Co9 Si4 (space group I4/mcm) was studied in DFT-r2SCAN (remark: the magnetic order is undecided), where its maximum local moment m_max equals 1.64 Bohr magnetons, its magnetisation μ_0M equals 0.65 T, its magnitude of the spin polarization at the Fermi level equals 28 % and its min(E_non-FM) − E_FM equals 2 meV per magnetic atom.